DFT results

compound  symmetry  case  method  remark  result
reaction H2* → 2 H* on Si-terminated ZrSi2(021) (axes c < a < b)  -  -  RPBE//rev-vdW-DF2  not checked against measurements  surface reaction energy ΔE, each adsorbate in its own cell -0.93 eV
gas-phase dissociative electron attachment e⁻ + Hf(vinyl)4 → Hf(vinyl)3⁻ + C2H3  -  -  B2GP-PLYP-D3(BJ)//ωB97X-D3(BJ)  not checked against measurements  reaction threshold energy from thermochemistry at 0 K 3.38 eV
α-cristobalite SiO2(101) with 2.4 OSiMe3 and 2.4 OH per nm²  -  recoil ejection of CH3 from the surface, kick along the outward normal to the group CH3 as a whole, which has 1 C-Si bond to the surface and whose C lies 1.00 Å below the highest atom, 1.63 nm² cell at 0 K, one trajectory after a recoil of 5.055 eV  r2SCAN molecular dynamics  -  potential energy gain after 108.26 fs 4.19 eV
Pt (platinum)  Fm-3m  isolated [110] wire in vacuum, 0.64 nm in diameter,, 6-atom repeat unit, axial transport at 300 K  RPBE on rescaled PBEsol geometries  not checked against measurements  conductance in the ballistic limit (Fermi energy shifted by -0.2 eV) 7.48 G₀; conductance in the ballistic limit (Fermi energy shifted by -0.1 eV) 6.27 G₀; conductance in the ballistic limit (Fermi energy shifted by +0.1 eV) 5.97 G₀; conductance in the ballistic limit (Fermi energy shifted by +0.2 eV) 6.32 G₀
ferroelectric o-phase (Pca21) Hf<sub>0.5</sub>Zr<sub>0.5</sub>O<sub>2</sub> (111) layer between two grounded Ru (0001) contacts  -  6 cation planes thick, ordered alloy, hcp Ru strained to fit the film, abrupt single-domain model, polarization counted from cubic fluorite, with Nb in place of all the outermost cations and 1/2 O added for each outermost cation at its top interface, polarized away from the top interface  RPBE on r2SCAN+rVV10 geometries  not checked against measurements  electric field in the film perpendicular to the interfaces (positive in the polarisation direction) 3.7 MV/cm
amorphous InGaZnO4 with 6.9 OH per nm²  -  reaction O-BCl2* + H2O → O-BCl(OH)* + HCl (co-reactant's ligand exchange; following O-H* + BCl3 → O-BCl2* + HCl; the grafted B is bonded to one O and one OH of the surface), 1.16 nm² cell  r2SCAN+rVV10  not checked against measurements; one patch of a glass that a learned potential made  precursor-state adsorption energy before reaction (negative = bound) -1.11 eV; reaction energy from separated reactants to separated products 0.01 eV; energy of reaction from isolated reactants to isolated products, at the best site identified -0.16 eV
O(2×1)/Mo(110) with threefold-hollow adsorption at θ_O = 0.5  -  surface Mo atom (bonded to O and 10 Mo, and to N of the adsorbate; 1.1 Å below the adsorbate-free surface's top heavy atom) beside intact adsorbed pyridine, surface coverage 0.89 nm⁻²  RPBE ΔSCF on r2SCAN+rVV10 geometries  its lab check passed, but had no case like this  BE(Mo 3d5/2) relative to the Fermi edge with single-line experimental calibration 228.06 eV; ΔBE(Mo 3d5/2) vs. the substrate peak 0.17 eV
Ti<sub>3</sub>AlC(001)/m-HfO<sub>2</sub>(001)/Ti<sub>3</sub>AlC(001) stack  -  model's only Hf atom bonded to five O in the monoclinic HfO2(001) in a stack  PBEsol on r2SCAN geometries  atoms' shifts narrowly missed their lab check; one small model of the interface; the stack's own moments are left out; the shift's zero is unsure by a few tenths of an eV; the frozen core made Hf's shifts 21% too large in test molecules  initial-state Hf 4f binding-energy shift (relative to the mean line 3 to 5.5 Å from the metal in the monoclinic HfO2(001)) -0.52 eV